Simulation summary

gas-phase dissociation Mo(NtBu)2(OH)⁻ → Mo(NtBu)(OH)⁻ + NtBu / ωB97M-V//ωB97X-D3(BJ) (remark: not checked against measurements) / 0 K dissociation energy: 4.81 eV
nitrogen-on-oxygen substitutional defect in amorphous indium-gallium-zinc oxide (In:Ga:Zn molar ratio of 4:2:3) / hybrid DFT (HSE06) (remark: a learned potential made the glass; not checked against measurements, and a related check on crystals missed) / site-to-site standard deviation of the oxygen vacancy filling energy (from ½N2, charge 0 → -1, EF at the conduction band minimum): 0.68 eV
V_O + 1H defect complex in a-InGaZnO4 (3 K/ps quench), site average, EF at the conduction-band edge, referenced to ½O2 and ½H2 / DD-PBE0 (remark: a learned potential made the glass; not checked against measurements) / defect formation energy, q = +1: 3.55 eV
β-Si3N4(0001) with NH2 and NH coverages of 6.0 and 6.0 nm⁻², etch step (*N)2(*NH)SnF + HF(g) → (*N)2SnF2···*NH2 (HF adding across the Sn-N back bond (to *NH); Sn in place of the reacting Si atom), computational cell spanning 1.50 nm² in the surface plane / transition-state theory on r2SCAN+rVV10 (remark: this method missed its lab check on barriers; the saddle may be that of another motion) / base-10 logarithm of the reaction rate in s⁻¹ per unoccupied site, starting from the gaseous reactant at 1 Torr and 250 °C: 3.0 / base-10 logarithm of the reaction rate in s⁻¹ per unoccupied site, starting from the gaseous reactant at 1 Torr and 600 °C: 2.7 / log₁₀[k(25 °C)/s⁻¹] for reaction from the adsorbed complex: 0.6 / log₁₀[k(250 °C)/s⁻¹] for reaction from the adsorbed complex: 5.6 / log₁₀[k(600 °C)/s⁻¹] for reaction from the adsorbed complex: 8.2
O interstitial at the asymmetric 77° (9 -5 -4 -3)/(-3 8 -5 -7) grain boundary in hcp Ru, number 10 of 116 candidate sites, most stable first, ranked by a machine-learned force field, solute areal density 1.09 nm⁻² / r2SCAN + Landauer transport (remark: this method missed its lab check on pure metals' clean boundaries) / RA_doped − RA_clean: 0.027 fΩ m² / specific resistance: 0.731 fΩ m² / mean reflection coefficient for electrons arriving from the (9 -5 -4 -3) grain: 52.0 % / mean reflection coefficient for electrons arriving from the (-3 8 -5 -7) grain: 55.6 % / Landauer–Büttiker conductance per unit area: 0.7360 ×10¹⁵ S/m²
hydroxylated (-111) face of monoclinic-phase HfO2 bearing 2.3 terminal and 2.3 bridging OH groups per square nanometer, C atom (in C12H15HfO; bonded to H, 2 C and Hf; one of 8 alike) of the adsorbed product of the step O-Hf(MeCp)2(OMe)* + H2O → O-Hf(MeCp)2(OH)* + MeOH (earlier: Hf(MeCp)2Me(OMe) binds at O-H and loses Me as CH4), θ = 0.76 nm⁻² / HSE06 ΔSCF on r2SCAN+rVV10 geometries (remark: not checked against measurements; the product may have lower forms) / core-level C 1s binding-energy shift (relative to C bonded to H, 2 C and Hf in gaseous Hf(MeCp)2Me(OMe), 1.42, 1.42 and 2.50 Å from its heavy neighbours): -0.02 eV
ordered Hf0.5Zr0.5O2 in P2_1, Ge_{Hf} center, ordered alloy / DD-RSH-CAM / r_min(Ge–O), charge state q = +2: 1.81 Å / off-center distance of the Ge dopant, charge state +2: 0.36 Å / r_min(Ge–O), charge state q = 0: 1.85 Å / off-center distance of the Ge dopant, charge state 0: 0.24 Å / r_min(Ge–O), charge state q = -2: 1.92 Å / off-center distance of the Ge dopant, charge state -2: 0.32 Å
clean Mo(110) surface, reaction HfCl4 → HfCl3* + Cl*, cell footprint 1.12 nm² / r2SCAN+rVV10 (remark: not checked against measurements; the product is barely a minimum) / reaction energy with the products still adsorbed, referenced to the separated reactants: -3.18 eV
I in place of one Ru atom 2.1 Å below the Al/Ru-terminated RuAl(110) surface / r2SCAN+rVV10 on rescaled rev-vdW-DF2 geometries (remark: the same calculation in rev-vdW-DF2 missed its lab check on pure metals; the slab may have a lower magnetic state) / substitution energy ΔE_sub (I source: HI gas minus 0.5 H2, Ru sink: solid Ru): 3.50 eV / seg. energy (ref. like site at depth 4.2 Å, negative favors this site): -0.59 eV
indium monoarsenide in F-43m, perfect 0° (screw) dislocation, Burgers vector 1/2⟨110⟩, line along ⟨110⟩, core structure: shuffle set, in the middle of a six-membered ring, dipole array with cores 21 Å apart / DFT (r2SCAN) (remark: not checked against measurements; the cell has little or no gap, so it may not be converged) / shortest In-As bond length at the dislocation core: 2.59 Å / max. In-As bond length (dislocation core): 2.86 Å
an isolated pair of neutral Rb and Ru atoms, lowest electronic state found, relative to the separate atoms / scalar-relativistic ωB97M-V (remark: not checked against measurements) / E_int at R = 0.7 Å: 796.3 eV / E_int at R = 0.8 Å: 494.3 eV / E_int at R = 0.9 Å: 307.3 eV / E_int at R = 1 Å: 190.9 eV / E_int at R = 1.1 Å: 120.2 eV / E_int at R = 1.2 Å: 76.31 eV
reaction Rh(acac)(cod)* → Rh(acac)* + cod* on Rh(111) precovered with 10.2 Si per nm², 1.57 nm² cell, acac: acetylacetonate, cod: 1,5-cyclooctadiene / rev-vdW-DF2 (remark: this method missed its lab check on clean surfaces' barriers; a bond is so stretched that an adsorbate may be little more than its pieces; an adsorbed state may be short-lived; the barrier may be far too high, as the path may not begin at the reactant's lowest pose; the surface itself rearranges; only an estimate, as no saddle converged) / barrier height from the adsorbed reactant to the transition state: 1.75 eV
isolated neutral H–Mn diatomic system, lowest electronic state found, relative to the separated-atom limit / scalar-relativistic ωB97M-V (remark: not checked against measurements) / E_int at R = 0.6 Å: 35.51 eV / E_int at R = 0.7 Å: 20.54 eV / E_int at R = 0.8 Å: 11.98 eV / E_int at R = 0.9 Å: 6.747 eV / E_int at R = 1 Å: 3.428 eV / E_int at R = 1.1 Å: 1.311 eV
thermal atomic layer deposition of RhSi from RhH(PF3)4 and then Si2H6 on the silicon-terminated RhSi(011) surface (MnP structure, b < a < c), doses: 10 Pa for 2 s then 100 Pa for 10 s, with 5 s purges / a mean-field microkinetic model on RPBE//rev-vdW-DF2 (worse than guessing on published processes) (remark: this model missed its lab check; growth from the precursor alone may be false; no growth of RhSi; that may be false, as this functional puts deposition too far uphill; not yet steady) / net growth per cycle (GPC) of Rh at 100 °C: 0.00 atoms/nm² / net growth per cycle (GPC) of Si at 100 °C: 0.014 atoms/nm²
Al3Sc in Pm-3m, free-standing 0.55 nm diameter [110] nanowire, 8 atoms per repeat, as Al6Sc2, 300 K, current along the wire / DFT (r2SCAN) (remark: not checked against measurements; another spin state competes) / G_ball: 3.38 G₀ / area-specific ballistic conductance G_bal/A: 1.11 ×10¹⁵ S/m² / Sharvin conductance per unit area relative to the bulk value: 1.94 / conductivity relative to bulk at the same constant relaxation time: 1.58
Si(001)-2×1 with all other surface sites capped by H, band of the umbrella of SiH3 bonded to Ge (mixed with the umbrella of SiH3 bonded to Si; one mode per cell) at the reacting site after the step Si2H6(g) → SiH3* + SiH3* (at neighbouring atoms of two dimers in one row (bare Si and bare Ge)), cell covering 2.4 square nanometres / rev-vdW-DF2 (remark: not checked against measurements; the product may have lower forms) / IR intensity per cell with the field normal to the surface: 21 km/mol